Calculated properties

Ir(100) with adsorbed OCHCH₂CO by rev-vdW-DF2 (remark: this method missed its lab check) -> formation energy taking H₂O(g), CH₄(g) and H₂(g) as reference states 2.97 eV